FeCoMn2 (F-43m) (-2% biaxial strain in the (111) plane) was studied in PBE, where its volume equals 11.1 Å^3/atom.